* Ga4 In1 P1 Sb4 [I-4]: HSE06 density 5.411 g/cm^3, average distance from each atom to its closest neighbor 2.546 Å, lattice parameter a 9.595 Å, lattice parameter c 6.079 Å, average nearest-neighbor distance at the 4-coordinate Ga site 2.597 Å
* ordered In0.4Al0.6Sb [R3m]: r²SCAN density 4.823 g/cm^3, average distance from each atom to its closest neighbor 2.702 Å, lattice parameter a 4.473 Å, lattice parameter c 54.80 Å, average nearest-neighbor distance at the 4-coordinate Sb site 2.741 Å
* Al1 B3 N4 [P-43m]: PBEsol density 3.439 g/cm^3, average distance from each atom to its closest neighbor 1.637 Å, lattice parameter a 3.820 Å, average nearest-neighbor distance at the 4-coordinate Al site 1.778 Å
* Nb1 Si4 Ti1 [F222]: r²SCAN density 4.904 g/cm^3, average distance from each atom to its closest neighbor 2.540 Å, lattice parameter a 4.797 Å, length of lattice vector b 8.308 Å, lattice parameter c 8.601 Å, average nearest-neighbor distance at the 10-coordinate Nb site 2.697 Å
* Co4 Fe1 Mn1 [P3m1]: r²SCAN density 8.342 g/cm^3, average distance from each atom to its closest neighbor 2.489 Å, lattice parameter a 2.527 Å, lattice parameter c 12.47 Å, average nearest-neighbor distance at the 12-coordinate Mn site 2.562 Å
* Cl6 Cs2 In1 K1 [R-3]: HSE06 density 3.104 g/cm^3, average distance from each atom to its closest neighbor 2.794 Å, lattice parameter a 7.905 Å, lattice parameter c 18.76 Å, average bond length from K to its 6 closest atoms 3.055 Å, average bond length from Cs to its 6 closest atoms 3.695 Å
* half-Heusler ZrRhSb, (110)-plane biaxial strain: +1%: r²SCAN density 8.303 g/cm^3, average distance from each atom to its closest neighbor 2.725 Å, shortest Rh–neighbor distance in the first coordination shell 2.723 Å, maximum distance from Rh to its first-shell neighbors 2.753 Å, ε_zz (z normal to the (110) plane) -0.844 %
* Ag1 B1 Te2 [C2/m]: r²SCAN density 6.232 g/cm^3, average distance from each atom to its closest neighbor 2.262 Å, lattice parameter a 11.48 Å, length of lattice vector b 8.218 Å, lattice parameter c 4.309 Å, ∠(a, c) of the conventional cell 101.5 degrees
* Bi1 O8 S1 Sb5 [P1]: PBEsol density 6.253 g/cm^3, average distance from each atom to its closest neighbor 2.084 Å, lattice parameter a 6.682 Å, length of lattice vector b 6.738 Å, lattice parameter c 7.660 Å, average bond length from Bi to its 5 closest atoms 2.382 Å
* ZnO [F-43m], -1.6% uniaxial strain along [110]: HSE06 density 5.692 g/cm^3, average distance from each atom to its closest neighbor 1.975 Å, shortest O–neighbor distance in the first coordination shell 1.975 Å, maximum distance from O to its first-shell neighbors 1.977 Å, mean transverse strain ε_trans 0.554 %; vs measured: unstrained ZnO (hexagonal, P63mc): density = 5.66 g/cm³
* H3 I3 Se3 Ti2 Zr1 [Cm]: HSE06+D3 density 5.846 g/cm^3, average distance from each atom to its closest neighbor 2.345 Å, lattice parameter a 6.133 Å, length of lattice vector b 10.62 Å, lattice parameter c 7.331 Å, ∠(a, c) of the conventional cell 106.2 degrees
* Ga2 La1 Zn1 [P4/mmm]: r²SCAN density 6.526 g/cm^3, average distance from each atom to its closest neighbor 3.135 Å, lattice parameter a 4.451 Å, lattice parameter c 4.415 Å, average nearest-neighbor distance at the 12-coordinate La site 3.139 Å
* Al4 Ni1 Pt1 [Cmmm]: PBEsol density 7.101 g/cm^3, average distance from each atom to its closest neighbor 2.590 Å, lattice parameter a 3.940 Å, length of lattice vector b 10.96 Å, lattice parameter c 3.918 Å, average nearest-neighbor distance at the 12-coordinate Al site 2.747 Å
* Ru2 Ti1 V1 [P4/mmm]: r²SCAN density 8.993 g/cm^3, average distance from each atom to its closest neighbor 2.623 Å, average bond length from V to its 8 closest atoms 2.623 Å, average bond length from Ti to its 8 closest atoms 2.623 Å
* Al7 Au1 Ca2 [P4mm]: r²SCAN density 3.785 g/cm^3, average distance from each atom to its closest neighbor 2.713 Å, lattice parameter a 4.215 Å, lattice parameter c 11.51 Å, average nearest-neighbor distance at the 5-coordinate Au site 2.584 Å
* Pb6 S2 Se5 Zn1 [R3m]: r²SCAN density 6.059 g/cm^3, average distance from each atom to its closest neighbor 2.736 Å, lattice parameter a 4.101 Å, lattice parameter c 99.80 Å, average nearest-neighbor distance at the 4-coordinate Pb site 2.977 Å
* Ag1 As1 Ca1 [P6_3mc]: r²SCAN density 5.548 g/cm^3, average distance from each atom to its closest neighbor 2.767 Å, lattice parameter a 4.464 Å, lattice parameter c 7.729 Å, average nearest-neighbor distance at the 10-coordinate As site 3.069 Å
* Cd5S2Te3 [R3m]: r²SCAN density 5.390 g/cm^3, average distance from each atom to its closest neighbor 2.662 Å, lattice parameter a 4.442 Å, lattice parameter c 54.58 Å, average nearest-neighbor distance at the 4-coordinate Cd site 2.728 Å
* Au1 Ga1 Mg1 Se3 [Cm]: r²SCAN density 5.791 g/cm^3, average distance from each atom to its closest neighbor 2.442 Å, lattice parameter a 13.62 Å, length of lattice vector b 4.107 Å, lattice parameter c 6.027 Å, ∠(a, c) of the conventional cell 116.1 degrees
* C1 Hf2 N2 V2 [Imm2]: r²SCAN density 10.08 g/cm^3, average distance from each atom to its closest neighbor 2.080 Å, lattice parameter a 4.222 Å, length of lattice vector b 4.463 Å, lattice parameter c 8.726 Å, average distance from the V site to its first coordination shell 2.131 Å
* Na2TlBiBr6 [R3]: r²SCAN density 4.568 g/cm^3, average distance from each atom to its closest neighbor 2.931 Å, lattice parameter a 7.568 Å, lattice parameter c 20.64 Å, average bond length from Br to its 4 closest atoms 3.046 Å
* Bi1 O6 Sc1 Sr2 [R-3]: PBEsol density 6.365 g/cm^3, average distance from each atom to its closest neighbor 2.165 Å, lattice parameter a 5.817 Å, lattice parameter c 14.03 Å, average nearest-neighbor distance at the 12-coordinate Sr site 2.908 Å
* Al2 Cu1 Ir1 [Fm-3m]: r²SCAN density 9.657 g/cm^3, average distance from each atom to its closest neighbor 2.586 Å, lattice parameter a 5.972 Å, average nearest-neighbor distance at the 8-coordinate Cu site 2.586 Å
* Ag3 Sb1 Te3 [R3c]: HSE06 density 6.629 g/cm^3, average distance from each atom to its closest neighbor 2.816 Å, lattice parameter a 12.60 Å, lattice parameter c 9.052 Å, average nearest-neighbor distance at the 4-coordinate Te site 2.836 Å